* NiBr₂, ultrathin sheet, parallel bilayer, Br-on-Ni stacking: PBE+D3(BJ) unit-cell parameter a 3.639 Å, average nearest-neighbor distance 2.530 Å, separation of the outermost nuclei along the surface normal 8.900 Å, centre-to-centre interlayer spacing 6.075 Å
* MoSTe, sheet, two layers, turned 180°, Te over S: r2SCAN+D3(BJ) unit-cell parameter a 3.349 Å, average nearest-neighbor distance 2.519 Å, separation of the outermost nuclei along the surface normal 10.54 Å, centre-to-centre interlayer spacing 7.188 Å
* CdHgSTe [Pmm2]: DFT-PBEsol unit-cell parameter a 4.383 Å, b-axis length 4.385 Å, unit-cell parameter c 6.153 Å, density ρ 6.637 g/cm3, average nearest-neighbor distance 2.627 Å, mean separation ⟨d⟩ between sulfur and its 4 closest neighbors 2.580 Å
* ordered Ta₀.₅Nb₀.₅P [Imm2]: DFT-PBE unit-cell parameter a 3.323 Å, b-axis length 6.678 Å, unit-cell parameter c 5.757 Å, density ρ 8.730 g/cm3, average nearest-neighbor distance 2.542 Å, mean separation ⟨d⟩ between niobium and its 6 closest neighbors 2.544 Å